Calculated properties

We ran dielectric-dependent PBE0 on the interface between Hf$_{0.6}$Al$_{0.4}$O$_{1.31}$N$_{0.33}$ and 4H-SiC (remark: a learned potential made the glass) and found that its calculated insulator gap is 5.065 eV.
We ran r²SCAN on ZnSe(110) covered by Er and found that its interface energy is -4.44 J/m².
When LaGe on 3C-SiC(001) is calculated with r²SCAN, the interface energy is 1.60 J/m².
When P4/mmm MnIr(101) on R-3m MgCN2(01-12) is calculated with r2SCAN+rVV10, the shortest distance across is 2.24 Å and the interface dipole is 1.35 eV.
When the BaZrO$_3$/Sr$_{0.5}$Pb$_{0.5}$Zr$_{0.75}$Sn$_{0.25}$O$_3$ heterojunction (substrate: Sr$_{0.5}$Pb$_{0.5}$Zr$_{0.75}$Sn$_{0.25}$O$_3$(001)) is calculated with a dielectric-dependent hybrid + SOC, the hole barrier from the first layer into the second is -1.091 eV, the calculated first layer's gap is 5.285 eV and the calculated second layer's gap is 4.372 eV.
We ran r2SCAN+rVV10 on a film of SnSe(010) (Cmcm) on TiPtGe(100) and found that its work of separation is 1.38 J/m², its shortest distance across is 2.68 Å and its interface dipole is -0.53 eV.
When Tl(0001) on a polar orthorhombic hafnia-type ZrO$_2$(110) substrate is calculated with r2SCAN+rVV10, the spacing is 2.56 Å.
When AlN(10$\bar{1}$0) covered by W is calculated with r2SCAN with HSE06 band edges (remark: this method failed its lab check), the electron barrier is 2.50 eV and the hole barrier is 3.11 eV.
We ran r²SCAN on a Pt$_3$La gate on ZrO$_2$ (remark: a learned potential made the glass) and found that its work function of the parted electrode is 3.098 eV and its unrelaxed work of separation is 2.517 J/m².
When TeO$_2$(110) grown on MgGeO$_3$(11$\bar{1}$) is calculated with r2SCAN+rVV10 with HSE06 band edges, the valence offset (film less substrate) is 0.54 eV and the conduction offset (film less substrate) is 0.08 eV.
When a crystalline Nb$_3$VN$_4$ gate on HfO$_2$, with 4.5 O/nm² at the interface is calculated with r²SCAN (remark: a learned potential made the glass), the work function of the parted electrode is 5.783 eV.
When InAlAs$_2$(001) covered by V$_3$Rh is calculated with r²SCAN, the interface energy is 1.13 J/m².